{"compound": "Ta2NbC3", "space_group": "Immm", "system": "(001) surface, 4.7 Å film", "method": "GGA-PBEsol", "mean nearest-neighbour distance [Å]": 2.168, "film thickness (nucleus to nucleus) [Å]": 3.175, "shortest interatomic distance [Å]": 2.112}
{"compound": "Ga4PN3", "space_group": "P-43m", "method": "GGA-PBE", "theoretical density [g/cm^3]": 5.284, "mean nearest-neighbour distance [Å]": 2.057, "unit-cell edge length a [Å]": 4.800, "mean interatomic distance between nitrogen and its 4 nearest neighbouring atoms [Å]": 2.031, "mean interatomic distance between phosphorus and its 4 nearest neighbouring atoms [Å]": 2.238}
{"compound": "HfZr2CN2", "space_group": "#164", "method": "GGA-PBE", "D(E) averaged from about 0.2 eV below to about 0.2 eV above E_F [states/eV per atom]": 0.277}
{"compound": "ordered Co2Si0.5Ge0.5 (010) surface", "space_group": "#11", "system": "5.6 Å slab", "method": "GGA-PBEsol", "surface formation energy [J m-2]": 2.4}
{"compound": "MgS2 (11-20) surface", "space_group": "#166", "system": "5.9 Å slab", "method": "vdW-DF-cx", "electron affinity χ [eV]": 3.6}
{"compound": "ordered Mg0.6Zn0.4O", "space_group": "#166", "system": "neutral Mg monovacancy (VMg) (site 2 of 2), supercell of 40 atoms", "method": "GGA-PBEsol", "M_tot per cell [Bohr magnetons]": 2, "largest single-site spin moment (m_max) [Bohr magnetons]": 0.198}
{"compound": "MnP-type PdGe", "space_group": "Pnma", "system": "(010) surface, 5.4 Å film", "method": "revPBE", "remark": "doubtful: it includes the strain energy of another functional's geometry", "surface formation energy [J m-2]": 1.0}
{"compound": "Pb6TeS2Se3", "space_group": "Cm", "method": "PET-OMAD-S (machine-learned potential)", "VRH shear modulus G [GPa]": 19.86, "VRH-averaged elastic modulus E [GPa]": 50.82, "highest zone-center phonon frequency of the computed cell [cm^-1]": 177.6, "E_mix (ref. Pb2SSe and Pb2TeSe, both Cm) [meV atom⁻¹]": 4.684, "Poisson's ratio (Voigt–Reuss–Hill average)": 0.280, "polycrystalline P-wave velocity [km/s]": 2.840}
{"compound": "Pb2SiGeO8", "space_group": "Pm", "method": "MACE-MPA-0 (machine-learned potential)", "VRH shear modulus G [GPa]": 74.72, "VRH-averaged elastic modulus E [GPa]": 192.9, "highest zone-center phonon frequency of the computed cell [cm^-1]": 731.4, "E_mix (ref. PbSiO4 and PbGeO4, both Pmn21) [meV atom⁻¹]": 1.175, "Poisson's ratio (Voigt–Reuss–Hill average)": 0.291, "polycrystalline P-wave velocity [km/s]": 5.760}
{"compound": "Sb4SeTe5", "space_group": "C2/m", "system": "sheet, 1 layer", "method": "HSE06@PBE", "calculated smallest direct gap [eV]": 1.236}
{"compound": "CuAsS", "system": "slab cut parallel to the (001) plane, about 11 Å thick, with bismuth in place of the outermost arsenic", "method": "r²SCAN", "work function [eV]": 4.3}
{"compound": "portlandite (CaH2O2)", "system": "ultrathin sheet, 2-layer stack", "method": "PBE0@PBE", "calculated smallest direct gap [eV]": 6.074}
{"compound": "MgTiN2", "space_group": "#62", "system": "C dopant on a N site (CN) (next to 2 Mg and 3 Ti), 1 in every 16 substituted", "method": "r²SCAN", "unit-cell edge length a [Å]": 6.086, "b-axis lattice constant [Å]": 4.257, "c lattice constant [Å]": 7.120, "mean dopant–neighbour distance over the 5 closest atoms [Å]": 2.109, "per-atom volume change ΔV/V_0 [%]": 0.778}
{"compound": "NiS", "system": "slab cut parallel to the (001) plane, thickness t ≈ 14 Å", "method": "GGA-PBEsol", "work function [eV]": 5.3}
{"compound": "ordered TiSi0.5Ge0.5 (010) surface", "space_group": "#12", "system": "5.5 Å slab", "method": "GGA-PBE", "work function [eV]": 4.1}
{"compound": "FeIr3", "space_group": "#221", "system": "neutral interstitial N atom (N_i), supercell of 32 atoms", "method": "GGA-PBEsol", "remark": "doubtful", "D(E) averaged from about 0.4 eV below to about 0.4 eV above E_F [states/eV per atom]": 1.148, "M_tot per cell [Bohr magnetons]": 3.755, "largest single-site spin moment (m_max) [Bohr magnetons]": 0.538}
{"compound": "LiAgF2 (110) surface", "space_group": "#31", "system": "8.5 Å slab", "method": "SCAN", "IP [eV]": 6.7}
{"compound": "NaBiSe2 (11-20) surface", "space_group": "#160", "system": "9.8 Å slab", "method": "HSE06@PBE", "IP [eV]": 5.7}
{"compound": "TiMoP2", "space_group": "Imm2", "system": "As substituting for P (next to 4 Mo and 2 Ti), 1 in 18", "method": "GGA-PBEsol", "substitutional energy [eV]": 0.8}
{"compound": "ordered ZrSe1.5S0.5", "system": "ultrathin sheet", "method": "GGA-PBE", "calculated bandgap [eV]": 0.6}
{"compound": "orthorhombic BaBr2", "space_group": "Pnma", "system": "(001) surface, 4.9 Å film", "method": "PET-OMat-S (machine-learned potential)", "remark": "doubtful", "surface formation energy [J m-2]": 0.1}
{"compound": "MgCd5O6", "space_group": "#5", "method": "SevenNet-0+D3(BJ) (machine-learned potential)", "formation enthalpy [eV atom⁻¹]": -1.3}
{"compound": "In2AsSb", "space_group": "P3m1", "system": "neutral In interstitial, 36-atom cell", "method": "r²SCAN", "largest atomic shift in the host crystal [Å]": 0.208}
{"compound": "FePdSi4", "space_group": "#166", "method": "r2SCAN+rVV10", "remark": "doubtful: it includes the strain energy of another functional's geometry", "formation enthalpy [eV atom⁻¹]": -0.2}